Computed values

- Li₃Ag₂Cu in Amm2: HISS density of states within about 0.4 eV of the Fermi level 0.252 states/eV per atom
- YbZn₂As₂ in P-3m1: rSCAN (remark: doubtful) density of states within about 0.4 eV of the Fermi level 0.006 states/eV per atom
- (110) Au₅In₂ surface in C2/c, 9.6 Å thick: HSE calculated band gap 0.00 eV
- TiW₂Mo₄Al in R-3m, neutral Al-on-Ti antisite defect, supercell size: 32 atoms, reference: pure elements: GGA-PBEsol defect formation energy 0.77 eV
- Y₃Ir₂In₄ in P-6, Au replacing Ir (next to 3 In and 6 Y), x_Au = 8.33%: HISS density of states within about 0.4 eV of the Fermi level 0.397 states/eV per atom
- In3Al5PAs7 in Pm, neutral Al vacancy (site 2 of 5), 32-atom cell, from the pure elements: r²SCAN defect formation energy 4.30 eV
- 4H-zinc sulphide in P6₃mc, Hg replacing Zn (site 2 of 2), 1 out of 16: r²SCAN lattice constant a 3.831 Å, lattice constant c 12.55 Å, mean distance from the doped site to its 4 nearest neighbours 2.508 Å, change in volume per atom 1.838 %
- Mg₂Al₂Se₃Te₂ in P-3m1, neutral Mg-on-Al antisite defect, 63-atom simulation cell: HSE06+D3(BJ) calculated widest gap near the Fermi level 2.651 eV, calculated gap between filled and empty levels 0.000 eV
- Fe2CoPd8 in C2/m: r²SCAN density of states within about 0.4 eV of the Fermi level 0.629 states/eV per atom, spin polarisation near the Fermi level -49.72 %, largest spin moment on one atom 3.410 μB
- Hf₂Zn₂Ga in Cmmm: PET-OMat-S (machine-learned potential) volume 17.5 Å³ per atom
- orthorhombic magnesium silicon nitride in Pna2₁, Au replacing Si, x_Au = 6.25%: DFT-LDA net spin moment of the cell 3 μB, largest spin moment on one atom 0.753 μB
- Co4Ni3 in P63/m, neutral Ni vacancy, 28-atom cell: HSE (remark: doubtful: the cells may be in different spin or electronic states, so their differences needn't come from the stated change) density of states within about 0.4 eV of the Fermi level 0.278 states/eV per atom, spin polarisation near the Fermi level -24.12 %, net spin moment of the cell 39.87 μB, largest spin moment on one atom 2.153 μB
- In₃Al₃N₄P₂ in P1: r²SCAN lattice constant a 3.506 Å, lattice constant b 5.855 Å, lattice constant c 9.421 Å
- Si₃Ge₂Sn in I-4m2: HSE volume 23.1 Å³ per atom
- TiCu₂Al in Fm-3m: PBEsol+SOC density of states within about 0.4 eV of the Fermi level 0.461 states/eV per atom
- Pt₁₂AgZn₃ in P4/mmm: N12 density of states within about 0.4 eV of the Fermi level 0.800 states/eV per atom
- Rb2PdPtO4 in Pm, neutral Pt vacancy, 32-atom cell, from the pure elements: HSE (remark: doubtful: it includes the strain energy of another functional's geometry) defect formation energy 3.80 eV
- Ag₂ZnSiO₄ in Pc, Mg replacing Si, 1 out of 4: r²SCAN lattice constant a 5.449 Å, lattice constant b 5.476 Å, lattice constant c 8.963 Å, mean distance from the doped site to its 4 nearest neighbours 1.931 Å, change in volume per atom 0.694 %
- ordered Al₀.₅Ga₀.₅Se in Cm: PET-OMat-S+D3(BJ) (machine-learned potential) volume 24.6 Å³ per atom
- HfPd₉Sn₂ in P4/mmm, Bi replacing Sn, 1 out of 4: r²SCAN density of states within about 0.4 eV of the Fermi level 0.255 states/eV per atom
- (010) InGaNAs surface in Cm, 3.7 Å thick: HSE electron affinity 3.40 eV
- TiMo₅IrAg in Pmm2, neutral Mo vacancy (site 1 of 3), supercell size: 32 atoms, reference: pure elements: SevenNet-0 (machine-learned potential) defect formation energy 1.61 eV
- (10-10) Ba₂CuZn surface in P6₃/mmc, 11.5 Å thick: GGA-PBEsol (remark: doubtful) density of states within about 0.2 eV of the Fermi level 0.881 states/eV per atom
- CoPt3 in R-3m, (11-20) surface, 8.2 Å film: HSE12s calculated band gap 0.00 eV